Simulation summary

a rearranged form of bare C54-TiSi2(001), after adsorbing 5.1 F per nm² (1.57 nm² cell) was studied in RPBE//r²SCAN+rVV10 (remark: a rebuilt layer, which a real surface needn't reach), where its work function equals 5.82 eV and its ΔΦ relative to the unmodified surface equals 1.52 eV. initially bare Ru(10-10), after adsorbing 1.1 H per nm² (0.92 nm² cell) was studied in r²SCAN+rVV10 (remark: r2SCAN+rVV10's magnetism here may be an artefact; this method missed its lab check on level shifts), where its work function equals 4.95 eV and its ΔΦ relative to the unmodified surface equals 0.09 eV. Within rev-vdW-DF2, NH$_{3}$ adlayer on Al-terminated NiAl(100) (1.0 nm² surface supercell) is found to have a work function of the adsorbate-covered surface at 1.0 per nm² of 3.56 eV, a q$_{Bader}$ per adsorbate (average, 1.0 nm⁻²) of -0.10 e, a work function of the adsorbate-covered surface at 2.0 per nm² of 3.08 eV, a q$_{Bader}$ per adsorbate (average, 2.0 nm⁻²) of -0.12 e, a work function of the adsorbate-covered surface at 3.0 per nm² of 2.70 eV and a q$_{Bader}$ per adsorbate (average, 3.0 nm⁻²) of -0.14 e. Within r²SCAN+rVV10, initially bare Rh(100), after adsorbing 27.9 F per nm² (1.15 nm² cell) (remark: a rebuilt layer, which a real surface needn't reach; its electronic state is in doubt; r2SCAN+rVV10's magnetism here may be an artefact; this method missed its lab check on level shifts) is found to have a work function of 6.69 eV and a ΔΦ relative to the unmodified surface of 1.49 eV.